DFT results

InAl3P2Sb2 (Cm), applied [010]–[001] shear of +1.5% by r²SCAN → frequency of the lowest Γ-point optical mode (negative values denote imaginary frequencies) 49.19 cm-1
CdHg2ZnS4 (Cm), -1.5% strain along [100], no Poisson relaxation by PET-OMat-S (machine-learned potential) → frequency of the lowest Γ-point optical mode (negative values denote imaginary frequencies) 22.87 cm-1